First-principles data

## MgBr₂(0001) [P3̄m1] on ZnCN₂(110) [I4̄2d]
r2SCAN+rVV10 results
W_sep: 0.220 J/m2
minimum interfacial distance: 3.19 Å
dipole-induced potential shift at the interface: -0.314 eV